We ran r2SCAN+rVV10//rev-vdW-DF2 on the H-transfer step from adsorbed CH3CH(CH3)OH to the Mo(110) surface, CH3CH(CH3)OH* → CH3C(CH3)OH* + H* (remark: not checked against measurements) and found that its ΔE of reaction with adsorbates at infinite separation is -0.26 eV.